Computed values

MoVC2 in P-3m1, (10-10) surface, 7.4 Å film by PBEsol -> density of states N(E) averaged over approximately EF ± 0.2 eV 0.669 states/eV per atom
NbAu₂ in P6/mmm by HSEsol+SOC -> density of states N(E) averaged over approximately EF ± 0.2 eV 0.232 states/eV per atom, mean carrier speed at the Fermi energy 7.729 10⁵ m/s
WRu₄Al₃(100) slab in I4/mmm, 6.4 Å thin film by HSE06 -> density of states N(E) averaged over approximately EF ± 0.2 eV 0.391 states/eV per atom
RhPt₅(110) slab in P4/mmm, 7.8 Å thin film by r2SCAN (remark: doubtful) -> density of states N(E) averaged over approximately EF ± 0.2 eV 1.657 states/eV per atom
MnAu4Ag in P4/mmm, (101) surface, 12.5 Å film by PBEsol (remark: not the ground state) -> density of states N(E) averaged over approximately EF ± 0.2 eV 0.374 states/eV per atom, largest local magnetic moment (spin contribution) 4.057 μ_B
SrNi2Sb2 in P4/nmm, (100) surface, 4.5 Å film by r2SCAN -> density of states N(E) averaged over approximately EF ± 0.2 eV 0.762 states/eV per atom
HfNi2As2 in P-3m1, (11-20) surface, 7.9 Å film by vdW-DF-C09 -> density of states N(E) averaged over approximately EF ± 0.2 eV 0.664 states/eV per atom
YB₂C₂ in I4/mcm by HSE06 -> density of states N(E) averaged over approximately EF ± 0.2 eV 0.139 states/eV per atom
Ba₃Pd₂Cu₂(010) slab in C2/m, 4.4 Å thin film by PBEsol -> density of states N(E) averaged over approximately EF ± 0.2 eV 0.536 states/eV per atom
Mg₂ZnSi, (010)-cut slab, roughly 8 angstroms thick, using the ordered phase's crystallographic axes by r2SCAN -> density of states N(E) averaged over approximately EF ± 0.2 eV 0.417 states/eV per atom
WReSSe₃ in Pmn2₁, freestanding sheet, 2-layer slab by rVV10 (remark: doubtful: the cells may differ in a second way, such as a distortion that only some of them made, so their differences needn't come from the stated change) -> density of states N(E) averaged over approximately EF ± 0.2 eV 0.463 states/eV per atom
Pt₂Ni₃Al₅(101) slab in P4/mmm, 11.6 Å thin film by HISS -> density of states N(E) averaged over approximately EF ± 0.2 eV 0.288 states/eV per atom
Ba₂Cu₃O₅(010) slab in Immm, 3.9 Å thin film by HISS -> density of states N(E) averaged over approximately EF ± 0.2 eV 0.161 states/eV per atom
Mg₄Pt₂Ga₃(100) slab in C2/m, 13.6 Å thin film by LDA -> density of states N(E) averaged over approximately EF ± 0.2 eV 0.303 states/eV per atom
TiNbCAs(112̄0) slab in P3̄m1, 6.5 Å thin film by r2SCAN -> density of states N(E) averaged over approximately EF ± 0.2 eV 0.410 states/eV per atom
CrRh₂ in P6₃/mmc by HSE06 -> density of states N(E) averaged over approximately EF ± 0.2 eV 0.566 states/eV per atom
MnAu₂Sn₆(001) slab in Immm, 21.4 Å thin film by PBEsol -> density of states N(E) averaged over approximately EF ± 0.2 eV 0.519 states/eV per atom, spin polarisation in the vicinity of the Fermi level -25.29 %, largest local magnetic moment (spin contribution) 2.853 μ_B
TaZn8 in I4/mmm by WC -> density of states N(E) averaged over approximately EF ± 0.2 eV 0.393 states/eV per atom
WRu₅(101̄0) slab in P6̄2m, 12.2 Å thin film by r²SCAN+rVV10 -> density of states N(E) averaged over approximately EF ± 0.2 eV 1.060 states/eV per atom
Mo₃N₂(101̄1) slab in R3̄m, 7.3 Å thin film by HSE06 -> density of states N(E) averaged over approximately EF ± 0.2 eV 0.370 states/eV per atom
ordered Ba₀.₅Sr₀.₅(101̄0) slab in P3̄m1, 7.4 Å thin film by MS0 (remark: doubtful) -> density of states N(E) averaged over approximately EF ± 0.2 eV 1.946 states/eV per atom
PtPdZn4 in C2/m, (100) surface, 4.1 Å film by PBEsol -> density of states N(E) averaged over approximately EF ± 0.2 eV 0.376 states/eV per atom
CuAl₄ in R3̄m by r2SCAN -> density of states N(E) averaged over approximately EF ± 0.2 eV 0.359 states/eV per atom
TaGeSb in P4/nmm by LDA -> density of states N(E) averaged over approximately EF ± 0.2 eV 0.327 states/eV per atom